We ran DFT-HSE06 on the Cl_O defect in melt-quenched amorphous InGaZnO4 (quench rate: 3 K/ps) (average over sites) (remark: a learned potential made the glass; not checked against measurements; some of its traps are shallow in r2SCAN, and may ionise in a larger cell) and found that its (-1/+1) defect level below the bottom of the conduction band is -0.79 eV.